Calculated properties

r2SCAN meta-GGA gives Ho3CuGeS7 (space group P63, no. 173) (remark: 4f moments left out) a net magnetization of 0.00 μ_B/atom.
vdW-DF-cx gives rhombohedral Sb2Te3 (space group R-3m) a net magnetization of 0.00 μ_B/atom.
r2SCAN meta-GGA predicts that MgPdAu4 (space group C2/m) has a net magnetization of 0.00 μ_B/atom.
HSE06+D3 gives Sc3Ga5O12 (scandium gallium oxide) (space group Ia-3d, no. 230) a net magnetization of 0.00 μ_B/atom.
r2SCAN meta-GGA predicts that Ca2Ti3O8 (space group C2/m) has a net magnetization of 0.00 μ_B/atom.
r2SCAN meta-GGA predicts that Zr2NbC3 (space group P-3m1) has a net magnetization of 0.00 μ_B/atom.
r2SCAN meta-GGA gives PdSnF6 (palladium tin fluoride) (space group R-3, no. 148) a net magnetization of 0.00 μ_B/atom.
r2SCAN meta-GGA predicts that Sc2Hf3Ge4 (scandium hafnium germanide) (space group P21/c, no. 14) has a net magnetization of 0.00 μ_B/atom.
r2SCAN+rVV10 gives NiAsSe (space group P213, no. 198) a net magnetization of 0.00 μ_B/atom.
r2SCAN+U gives spinel Cu2GeO4 a net magnetization of 0.00 μ_B/atom.
r2SCAN meta-GGA predicts that CaZnF4 (space group I41/a) has a net magnetization of 0.00 μ_B/atom.
OFR2 gives α′-FeCo a net magnetization of 2.30 μ_B/atom. As measured, it has a saturation moment per atom of 2.35 μB (CsCl type (B2), atomically ordered).
r2SCAN meta-GGA predicts that Pd2CrSe4 (space group C2/m) has a net magnetization of 0.00 μ_B/atom.
r2SCAN+rVV10 predicts that Dy4SnTe3 (dysprosium tin telluride) (space group R-3m, no. 166) (remark: 4f moments left out) has a net magnetization of 0.00 μ_B/atom.
r2SCAN+U gives V2(SO4)3 (space group P21/c) a net magnetization of 0.24 μ_B/atom.
r2SCAN+rVV10 gives La(CN2)Cl (space group P21/m, no. 11) a net magnetization of 0.00 μ_B/atom.